amorphous MgSiO3, reaction Mg-O + NH3 → Mg-NH2 + H-O of one molecule with one Mg-O bond, at one 1.96 Å bond picked as typical, with the attacked Mg bonded to 4 O, and the leaving O to 1 Si and 3 Mg at angles of 90°, 95° and 156° to the bond
functional: PBE0-D3(BJ) on r2SCAN+rVV10 geometries
remark: a learned potential made the glass
computed gap of the cell at Γ (before the molecule comes): 6.20 eV
computed gap of the cell at Γ (with the molecule beside it, before it reacts): 6.17 eV